Simulation summary

Within DFT (r2SCAN), an O atom (bonded to 1 In and 2 Ga; 2.61 Å from the defect) at an O vacancy with one H 2.6 Å away (charge -1; as H on metal; the missing O was bonded to 1 In and 2 Ga; the metals nearest to the vacant site are Ga at 1.4 Å, In at 1.9 Å, Ga at 2.1 Å, Zn at 3.1 Å and Ga at 3.4 Å) in amorphous In-Ga-Zn oxide (In:Ga:Zn = 1:4:1) (remark: such values missed their lab check; a learned potential made the glass; metals trap two of the electrons, and in HSE06 such forms are almost never as stable as charge +1) is found to have a quadrupole coupling C_Q of ¹⁷O of 6.23 MHz and a field-gradient asymmetry η of 0.56.

the reaction CHCCH(O)CHCCH* + O* → CHCCHCH(O)CC* + OH* on Rh(100) was studied in RPBE//rev-vdW-DF2, where its activation barrier from the separately adsorbed reactants equals 1.48 eV.

polar orthorhombic HfO2 (space group 29) with cation-site Y at 12.5% and compensating O vacancies on 3.12% of the O sublattice ((111) thin film, in-plane biaxial strain 0%, one Hf28Y4O62 quasirandom supercell, homogeneous ferroelectric switching along the polar/spacer layer-exchange path) was studied in r2SCAN+rVV10 (remark: not checked against measurements), where its switching barrier equals 49.9 meV per formula unit, its energy of the reversed state relative to the start, with the dopants left in place equals 41.5 meV per formula unit, its spontaneous polarization (half the charge switched along c) equals 43.0 μC/cm² and its spontaneous polarization (normal to the film) equals 25.0 μC/cm².

A Ru_C center in diamond (carbon) (charge +1, spin 1/2, about D2d symmetry, nucleus: C with 4 C at 1.53 to 1.55 Å, 3.92 Å from the atom with the most spin, mean of 4 alike) was studied in r2SCAN on HSE06 geometries (remark: not a gapped ground state in this method; in a test radical the isotropic part was over 25% off the all-electron value), where its isotropic ¹³C hyperfine coupling a equals 2.69 MHz and its axial ¹³C hyperfine coupling b (A∥ = a + 2b) equals 0.64 MHz.